| Compound | Space group | experimental value | Functional | Result |
|---|---|---|---|---|
| TlRh3Te2 | P6/mmm | - | DFT-r2SCAN | mass per unit volume 10.27 g/cm³; decomposition energy (negative if stable) 192 meV per atom; energy of cohesion 3.92 eV/atom; DOS at EF 0.99 per eV per atom |
| orthorhombic BiTaO4 | - | BiTaO4 (phase not stated): density 9.149 g/cm³ (from XRD lattice parameters) | DFT-r2SCAN | mass per unit volume 9.06 g/cm³; decomposition energy (negative if stable) -32 meV per atom; energy of cohesion 6.03 eV/atom |
| NaGe2N3 | Cmc2_1 | - | DFT-r2SCAN | mass per unit volume 4.78 g/cm³; decomposition energy (negative if stable) -124 meV per atom; energy of cohesion 4.21 eV/atom |
| Na2HgSnTe4 | I-42m | - | r2SCAN+rVV10 | mass per unit volume 5.93 g/cm³; decomposition energy (negative if stable) 11 meV per atom; energy of cohesion 2.61 eV/atom |